First-principles data

Formula & Space group & Theory & Remark & Volume [Å³ per atom] \\
\hline
ScAlN2 & C2/m & CHGNet 0.3.0 (machine-learned potential) & - & 10.1 \\
PdFe & Pm-3m & DFT-r2SCAN & not the ground state & 14.0 \\